formula	space group	system	theory	result
monoclinic Cu$_{2}$CdSnSe$_{2}$S$_{2}$	C2, No. 5	hole carriers	HSE06 with spin–orbit coupling	Seebeck coefficient (1e+18 cm⁻³ doping, 600 K) 645 uV/K; Seebeck coefficient (1e+19 cm⁻³ doping, 600 K) 448 uV/K; Seebeck coefficient (1e+20 cm⁻³ doping, 600 K) 260 uV/K; Seebeck coefficient (1e+21 cm⁻³ doping, 600 K) 108 uV/K
rhombohedral Zn$_{2}$SeS	R3m, No. 160	-	r²SCAN	optical permittivity ε$_{opt}$ 5.91; ionic part of the relative permittivity 3.16; refr. index 2.43; optical birefringence 0.005; below-bandgap Fresnel reflectance 0.174; electronic part of the polarisability (α$_{el}$) 12.5 Å³ per formula unit